Calculated properties

orthorhombic ordered BiPTe₀.₅S₀.₅ in #31 | DFT-LDA (remark: doubtful: it includes the strain energy of another functional's geometry) | excess enthalpy over a mechanical mixture of Pnma BiPTe and Pnma BiPS 18.60 meV/atom